Calculated properties

Compound, Space group, Case, Functional, Remark, Result
monoclinic CaAl2O4, No. 4, "wavelength: 193, thickness: 2000, diameter: 80, bias: 5, gap: HSE06, bands: semilocal", "a photodiode's simulation (drift-diffusion, with HSE06's gap and AMSET on r²SCAN's bands)", -, photodiode cut-off frequency 0.17 GHz; QE (λ = 193 nm) 67 %; efficiency-bandwidth product 0.11 GHz; saturation photocurrent density 62.6 A/cm²
orthorhombic AgSbSiO5, No. 52, "gap: G0W0, wavelength: 589, thickness: 500", "r²SCAN with independent particles and G0W0's gap, where absorption reaches 1 per μm", 0.93 eV above the gap, threshold energy hν for an absorption coefficient of 1 per micron 5.61 eV
tetragonal Cd2OTe, No. 122, -, DFT-r2SCAN, -, theoretical lowest direct bandgap 0.18 eV
triclinic La2FeO6, No. 2, -, DFT-r2SCAN, -, volumetric mass density 5.34 g/cm3; energy of cohesion 5.88 eV/atom
Sr2RhHfO6, C2/m, -, DFT-r2SCAN, -, E_f -2.75 eV/atom
Bi2MnScO6, C2/c, "temperature: 300, mass of: Bi, mass: 45.0", "Boltzmann equation in r²SCAN, with Bi's mass set to 45", -, "mean relative phonon linewidth at 300 K (BTE, r2SCAN, one element's mass changed) 3.51 %; coherence fraction κC/(κP + κC) at 300 K from r2SCAN BTE calculations with one element's mass modified 24.02 %; relative weight of four-phonon processes in the scattering of heat-conducting phonons at 300 K after changing the mass of one atomic species (r2SCAN Boltzmann transport) 14.8 %; mean free path above which phonons carry half of the heat at 300 K (Boltzmann transport equation, r²SCAN, altered mass for one element) 16.3 nm"
Li3YMg4, Im-3m, -, DFT-r2SCAN, -, average volume per atom 24.1 Å^3/atom
RbK2Au3P2, R-3m, -, r²SCAN+rVV10, -, E_f -0.56 eV/atom
monoclinic ZnBeGe2N4, No. 7, -, DFT-r2SCAN, -, total magnetic moment per atom 0.00 μ_B/atom
AuAsS, Pca21, -, r²SCAN+D4, -, total magnetic moment per atom 0.00 μ_B/atom
orthorhombic PrSi, No. 62, -, isotropic Eliashberg theory in r²SCAN, -, superconducting transition temperature from isotropic Eliashberg theory 0.3 K
Zr3SnO8, Fmm2, -, r²SCAN+rVV10, -, volumetric mass density 6.37 g/cm3; energy above the lowest-energy combination of other phases 44 meV per atom; energy of cohesion 6.98 eV/atom
hexagonal Ti3GeN2, No. 194, -, DFT-r2SCAN, -, E_f -1.50 eV/atom
monoclinic RbO3, No. 4, -, r²SCAN+rVV10, -, average volume per atom 16.9 Å^3/atom
InSb-IV, Cmcm, -, "r²SCAN+rVV10, with independent particles", -, 193 nm k value of the film 2.12; film n at 193 nm 0.74
monoclinic LiNb3O8, No. 14, -, DFT-r2SCAN, -, "lattice thermal conductivity κa at 300 K from r2SCAN BTE calculations 2.42 W/m·K; b-axis κl at T = 300 K obtained by solving the BTE with the r²SCAN functional 3.41 W/m·K; r2SCAN BTE lattice thermal conductivity along c at 300 K 2.37 W/m·K; mean free path above which phonons carry half of the heat at 300 K (Boltzmann transport, r²SCAN) 23.8 nm; isotropic average of the lattice thermal conductivity tensor at 300 K without isotopic disorder (phonon Boltzmann equation, r2SCAN meta-GGA) 2.70 W/m·K; τ_4ph⁻¹/τ_tot⁻¹ for heat-carrying modes (r2SCAN-BTE, T = 300 K) 6.9 %"
hexagonal Zr5Sn3, No. 193, -, "r²SCAN, with independent particles", -, 193 nm k value of the film 2.40; film n at 193 nm 2.00
tetragonal Ag2CuTaTe4, No. 111, -, DFT-r2SCAN, -, compression modulus 24 GPa
tetragonal ordered Mg0.2Zn0.8Te, No. 82, "temperature: 900, bands: hse06, carriers: electrons, doping: 19", perturbation theory (r²SCAN), -, high-frequency dielectric constant ε∞ used in the AMSET calculation 7.1
monoclinic SrRuO4, No. 13, -, Boltzmann equation in r²SCAN, -, "mean ratio of phonon line width to phonon frequency at 300 K (DFT-BTE, r2SCAN) 8.06 %"
hexagonal V4GaGeC2, No. 187, -, DFT-r2SCAN, -, shear modulus μ 123 GPa; elastic modulus 305 GPa
hexagonal LiSiB, No. 186, -, DFT-r2SCAN, -, r2SCAN electronic dielectric constant 12.21
BaZnO2, P3121, -, "HSE06, with r²SCAN's spin-orbit correction", -, theoretical bandgap of the photodiode absorber 3.93 eV
rhombohedral Bi2GeTe4, No. 166, -, r²SCAN+rVV10, -, shear modulus μ 22 GPa; elastic modulus 54 GPa